DFT results

Compound & Space group & Case & Functional & Remark & Result \\
\hline
cubic PtHgCd$_{2}$ & Fm$\bar{3}$m, cubic & - & r2SCAN+rVV10 & - & formation energy per atom -0.14 eV atom⁻¹ \\
orthorhombic Ra$_{5}$Hg$_{3}$Sb & Cmcm, orthorhombic & - & r2SCAN+D4 & - & compression modulus 20 GPa \\
FeAlV2O8 & C2/m & - & r2SCAN+U & - & computed smallest direct gap 2.59 eV \\
monoclinic Nb$_{32}$Ge$_{15}$C & Cm, monoclinic & - & DFT-r2SCAN & - & atomic volume 16.9 Å³ per atom \\
BaRuO4 & I41/amd & - & DFT-r2SCAN & - & formation energy per atom -1.78 eV atom⁻¹ \\
orthorhombic CsZr$_{6}$Nb$_{6}$Ge$_{12}$Sb$_{8}$Te$_{4}$ & Fmmm, orthorhombic & - & r2SCAN+rVV10 & - & magnetization M 0.00 Bohr magnetons per atom \\
rhombohedral ScSb$_{4}$Te$_{2}$ & R$\bar{3}$m, rhombohedral & - & r2SCAN+D4 & - & shear modulus of elasticity 18 GPa; E 47 GPa \\
orthorhombic ScWOs & Imma, orthorhombic & (010) surface plane & DFT-r2SCAN & - & E$_{surf}$ 2.68 J/m² \\
Mg3Sc4O6N2 & I4/mmm & - & DFT-r2SCAN & - & formation energy per atom -2.95 eV atom⁻¹ \\
tetragonal Ta$_{6}$Ni$_{9}$Pt$_{2}$CuCd$_{2}$ & P4mm, tetragonal & - & DFT-r2SCAN & - & computed band gap E$_{g}$ 0.00 eV \\
rhombohedral Ba$_{3}$La$_{4}$O$_{9}$ & R3, rhombohedral & (0001) surface plane & DFT-r2SCAN & may be polar & E$_{surf}$ 0.80 J/m² \\
Ti2Cu2P3 & P63/mmc & (0001) surface & DFT-r2SCAN & - & electron work function 4.30 eV \\